DFT results

Crystal & Symmetry & Functional & Remark & E$_{form}$ [eV per atom] & measured \\
\hline
SnGeS$_{4}$ & P2/m, no. 10 & PBE+D3(BJ) & - & -0.4 & - \\
RuCoPdNiSi$_{8}$ & Cm, no. 8 & DFT-PBEsol & - & -0.4 & - \\
AgTaO3 & R-3c & DFT-r2SCAN & - & -2.2 & - \\
Hf$_{4}$NbN$_{5}$ & R$\bar{3}$m, no. 166 & rSCAN & doubtful: it includes the strain energy of another functional's geometry & -1.8 & - \\
NbTa$_{2}$TiO$_{8}$ & P$\bar{1}$, no. 2 & MACE-MPA-0 (machine-learned potential) & - & -2.9 & - \\
Al3P2As & Imm2 & WC & doubtful: it includes the strain energy of another functional's geometry & -0.6 & - \\
Na$_{2}$Zn$_{3}$Te$_{4}$ & P$\bar{4}$3m, no. 215 & rSCAN & - & -0.6 & - \\
SnPbSi$_{3}$Ge$_{5}$ & Cm, no. 8 & PET-OMat-S (machine-learned potential) & - & 0.1 & - \\
Zn3GaBN4 & Cc & PBE+D3(BJ) & - & -0.2 & - \\
wurtzite ZnSe & P63mc & DFT-PBEsol & doubtful: it includes the strain energy of another functional's geometry & -0.6 & ZnSe (F-43m): formation enthalpy -159.1 kJ/mol (298 K) \\
SnO2 & P6222 & DFT (LDA) & doubtful: it includes the strain energy of another functional's geometry & -1.5 & SnO2 (tetragonal, P42/mnm): formation enthalpy -580.7 kJ/mol (298 K) \\
Sc$_{4}$InN$_{5}$ & I4/m, no. 87 & DFT-PBEsol & - & -1.6 & - \\